Computed values

When SrSn4SeS4 in Imm2, No. 44 is calculated with r²SCAN (remark: doubtful: the cell and its end members may not have kept one structure), the mixing enthalpy with respect to Immm SrSn4Se5 and Immm SrSn4S5 is -2.061 meV per atom.